DFT results

1. Al2Pd9Cr (No. 123): r2SCAN meta-GGA magnetic moment 0.00 Bohr magnetons per atom
2. SnCoTi10Sb4 (No. 97): r2SCAN meta-GGA magnetic moment 0.10 Bohr magnetons per atom
3. Ba3In2NpO9 (P-3m1): r2SCAN+U magnetic moment 0.00 Bohr magnetons per atom
4. MnCoS4 (No. 14): r2SCAN meta-GGA magnetic moment 0.00 Bohr magnetons per atom
5. SrV2(PO4)2·2H2O (No. 12): r2SCAN+U magnetic moment 0.00 Bohr magnetons per atom
6. Li6OsN4 (P42/nmc): r2SCAN meta-GGA magnetic moment 0.00 Bohr magnetons per atom
7. AlCa2Ba (No. 99): r2SCAN meta-GGA magnetic moment 0.07 Bohr magnetons per atom
8. GaRhNi14 (No. 38): r2SCAN meta-GGA magnetic moment 0.63 Bohr magnetons per atom
9. PaCe2O4Se (No. 123): r2SCAN+U magnetic moment 0.38 Bohr magnetons per atom
10. Ir2Sr (No. 227): r2SCAN meta-GGA magnetic moment 0.16 Bohr magnetons per atom
11. Mn2Ta (No. 194): r2SCAN meta-GGA magnetic moment 0.00 Bohr magnetons per atom
12. SnFeZnF6 (No. 5): r2SCAN+U magnetic moment 0.44 Bohr magnetons per atom
13. TaCrBa2S6 (No. 166): r2SCAN meta-GGA magnetic moment 0.00 Bohr magnetons per atom
14. GaFe8Ge2 (No. 71): r2SCAN meta-GGA magnetic moment 1.83 Bohr magnetons per atom
15. FeNi6Cu (P-6m2): r2SCAN meta-GGA magnetic moment 0.89 Bohr magnetons per atom
16. Zn2NaCs3F9 (No. 164): r2SCAN meta-GGA magnetic moment 0.07 Bohr magnetons per atom